{"compound": "Hf2ZrS6", "space_group": "No. 12", "system": "-3% biaxial strain in the (001) plane", "method": "PBE+D3(BJ)", "lattice constant a [Å]": 18.19, "lattice constant b [Å]": 3.503, "lattice constant c [Å]": 5.801, "density [g/cm³]": 5.755, "mean distance to the nearest neighbour [Å]": 2.516, "shortest distance from S to its first shell of neighbours [Å]": 2.514}
{"compound": "Cu2GaAlO4", "space_group": "P2/m", "method": "GGA-PBE", "electron effective mass [electron masses]": 0.52}
{"compound": "TaSbSe5", "space_group": "No. 107", "method": "GGA-PBE", "volume [Å³ per atom]": 47}
{"compound": "Bi2Te3", "space_group": "No. 166", "system": "+1.5% biaxial strain in the (0001) plane", "method": "HSE06@PBE", "calculated smallest direct gap [eV]": 0.436, "experiment": "unstrained Bi2Te3 (R-3m): smallest direct gap 0.18 eV"}
{"compound": "Ag2InSn", "space_group": "P-6m2", "method": "PET-MAD-S 1.6 (machine-learned potential)", "volume [Å³ per atom]": 21}
{"compound": "GeSi2", "space_group": "No. 119", "system": "-1% biaxial strain in the (001) plane", "method": "MACE-MPA-0 (machine-learned potential)", "volume [Å³ per atom]": 21}
{"compound": "HfZrTi2Se8", "space_group": "Pm", "method": "GGA-PBE", "remark": "doubtful: it includes the strain energy of another functional's geometry", "formation energy [eV per atom]": -1.1}
{"compound": "Fe2Co3Ni3", "space_group": "No. 166", "method": "PW91", "remark": "doubtful: it includes the strain energy of another functional's geometry", "formation energy [eV per atom]": 0.1}
{"compound": "HfZr3O8", "space_group": "No. 12", "system": "at 4 GPa", "method": "DFT-LDA", "volume [Å³ per atom]": 10}
{"compound": "Sn3HfTi2O9", "space_group": "P4mm", "method": "GGA-PBE", "lowest optical phonon at the zone centre (negative if imaginary) [cm⁻¹]": -41.51}
{"compound": "Zr2TiSiO8", "space_group": "Cmmm", "system": "-3% uniaxial strain along [100], other dimensions held", "method": "rigid-ion Morse (force field)", "energy relative to the unstrained cell [meV/atom]": 15.58, "uniaxial stress, positive in tension [GPa]": -15.78}
{"compound": "Hg3Zn5S8", "space_group": "Pm", "system": "+2% uniaxial strain along [010]", "method": "DFT-LDA", "hole mass (harmonic mean over directions) [m_e]": 0.264, "energy relative to the unstrained cell [meV/atom]": 1.673, "uniaxial stress, positive in tension [GPa]": 1.347}